{"formula": "amorphous In-Ga-Zn oxide (In:Ga:Zn = 1:1:4)", "case": "Zn atom (bonded to 4 O; 3.38 Å from the defect) at an O vacancy holding one H (charge -1; as H on metal; the missing O was bonded to 1 Ga and 2 Zn; nearest metals Zn at 1.6 Å, Zn at 1.7 Å, Zn at 2.1 Å, Zn at 2.2 Å and Zn at 3.3 Å)", "xc": "r2SCAN", "remark": "not checked against measurements; a learned potential made the glass; it may ionize in a larger cell; metals trap two of the electrons, and in HSE06 such forms are almost never as stable as charge +1; includes a lasting rearrangement of the glass; without the cell's charged background, about 0.2 eV higher per unit of positive charge; with the core hole its sign may differ", "initial-state chemical shift of the Zn 1s binding energy from its mean in the defect-free film [eV]": 0.36, "Zn 1s binding energy shift in the initial-state approximation, relative to the same atom without the defect [eV]": -0.16}
{"formula": "the aqueous cleavage of the Si-Ge bond of SiH2(GeH3)-GeH3 (a cluster model of SiGe) by F⁻ with NH4⁺", "case": "3 further explicit waters, etchant at 1 mol/L, its parts already together, direct path with no adduct", "xc": "ωB97M-V/SMD//B3LYP-D4", "remark": "this method missed its lab check; rough, as its top isn't a saddle; a lower path may exist; ωB97M-V's barriers for Ge and SiGe are far above those from measured etch rates", "ΔG‡ component at 25 °C from the electronic energy in vacuum [kJ/mol]": 173.2, "continuum solvation component of the Gibbs free energy barrier at 25 °C [kJ/mol]": -124.2, "zero-point energy contribution to the Gibbs free energy of activation at 25 °C [kJ/mol]": -1.9, "thermal enthalpy contribution to the Gibbs free energy of activation at 25 °C [kJ/mol]": 6.7, "entropic contribution (−TΔS‡) to the Gibbs free energy of activation at 25 °C [kJ/mol]": 36.6}
{"formula": "HI on an otherwise clean W(110) surface", "case": "molecular adsorption, coverage 0.88 nm⁻²", "xc": "r²SCAN+rVV10", "remark": "this method missed its lab check; at best metastable, as a reacted form is lower in r2SCAN+rVV10", "adsorption energy (negative if bound) [eV]": -0.98}
{"formula": "pristine ruthenium (0001) substrate", "case": "Cl atom (in Cl2Si; bonded to Si) of reacted SiH2Cl2 (split into Cl2Si (on Ru) and 2 × H (on Ru)), at a coverage of 0.99/nm²", "xc": "r²SCAN on r²SCAN+rVV10 geometries", "remark": "other products may be lower", "Bader charge on Cl in the ground state [e]": -0.74, "Bader charge on Cl in the core-hole state, including the charge of the hole [e]": -0.06, "gain in QTAIM electron population of the adsorbate due to the core hole (exaggerates the charge transfer)": 0.79}
{"formula": "C₂H₄(ads) → CH₂CH(ads) + H(ads) on the Mo(110) surface", "xc": "RPBE//rev-vdW-DF2", "remark": "not checked against measurements", "reaction energy E_rxn, non-interacting separate adsorbates [eV]": -0.41}
{"formula": "Be + La system (two neutral atoms in free space)", "case": "lowest electronic state found, relative to the separated-atom limit", "xc": "scalar-relativistic r²SCAN", "remark": "not checked against measurements", "interaction energy at a separation of 0.125 Å [eV]": 10279.9, "interaction energy at a separation of 0.15 Å [eV]": 7497.3, "interaction energy at a separation of 0.2 Å [eV]": 4363.7, "interaction energy at a separation of 0.25 Å [eV]": 2714.8, "interaction energy at a separation of 0.3 Å [eV]": 1789.1, "interaction energy at a separation of 0.35 Å [eV]": 1243.8}
{"formula": "β-Si3N4(0001) with 6.0 F and 6.0 NH per nm²", "case": "recoil ejection of NH from the surface, 1.50 nm² cell, 0 K, one simulation of a 12.06 eV kick along the outward normal to the whole NH unit, which is anchored by 2 N-Si bonds and whose N sits 1.32 Å below the top atom", "xc": "r²SCAN molecular dynamics", "outward normal displacement Δz of NH at 4.46 fs [angstrom]": 0.54, "outward normal displacement Δz of NH at 9.73 fs [angstrom]": 1.06, "outward normal displacement Δz of NH at 16.45 fs [angstrom]": 1.57, "outward normal displacement Δz of NH at 24.87 fs [angstrom]": 2.06, "outward normal displacement Δz of NH at 35.13 fs [angstrom]": 2.55, "outward normal displacement Δz of NH at 47.59 fs [angstrom]": 3.02}
{"formula": "a vacancy of O at the head-to-tail 90° domain wall on (011) in polar orthorhombic (Pca21) HfO2", "case": "a twin that exchanges b and c, by the operation (a,c,b), charge 0, defect at (0.25, 0.75, 0.75) of the non-polar parent's cell, 3-fold O site, one defect per 74 Å² of wall, wall moving with oxygen staying in its cation tetrahedron", "xc": "r²SCAN on r²SCAN+rVV10 geometries", "remark": "not checked against measurements; the wall slides freely from some places", "overall barrier to wall passage through the defect, lower-barrier direction [eV]": 0.324, "E_a for domain-wall motion past the defect (overall, hard direction) [eV]": 0.325}